First-principles data

Na$_{2}$H$_{2}$SeS in Pmc2$_{1}$; at 0 K, r2SCAN; largest clamped Pockels coefficient r 0.76 pm/V; clamped n³r over the permittivity along the field in the best direction 0.74 pm/V; largest clamped n³r 3.2 pm/V
Tl$_{3}$(CO$_{3}$)F in P6$_{3}$/m; at 0 K, the Pockels tensor; largest clamped Pockels coefficient r 0.00 pm/V; clamped n³r over the permittivity along the field in the best direction 0.00 pm/V; largest clamped n³r 0.00 pm/V
potassium beryllium tin sulfide K$_{2}$BeSnS$_{4}$ in I$\bar{4}$2m; at 0 K, r2SCAN+rVV10; largest clamped Pockels coefficient r 3.44 pm/V; largest clamped n³r 30.7 pm/V; clamped n³r over the permittivity along the field in the best direction 4.01 pm/V
KLaGeS4 in P21; at 0 K, r2SCAN+rVV10; largest clamped Pockels coefficient r 2.08 pm/V; largest clamped n³r 21.9 pm/V; clamped n³r over the permittivity along the field in the best direction 1.66 pm/V
ZnAl2Te4 in I-4; at 0 K, r2SCAN; largest clamped Pockels coefficient r 3.84 pm/V; clamped n³r in the best direction 75.0 pm/V; largest clamped n³r over the permittivity along the field 7.78 pm/V
VSbO$_{4}$ in Cc; at 0 K, r2SCAN; largest clamped Pockels coefficient r 35.69 pm/V; clamped n³r in the best direction 675.5 pm/V; largest clamped n³r over the permittivity along the field 14.78 pm/V
actinium tungsten nitride AcWN$_{3}$ in R3c; at 0 K, r2SCAN; largest clamped Pockels coefficient r 20.27 pm/V; largest clamped n³r 638.9 pm/V; clamped n³r over the permittivity along the field in the best direction 16.19 pm/V
NaTiVO5 in Cc; at 0 K, r2SCAN; largest clamped Pockels coefficient r 35.17 pm/V; largest clamped n³r 363.8 pm/V; clamped n³r over the permittivity along the field in the best direction 14.98 pm/V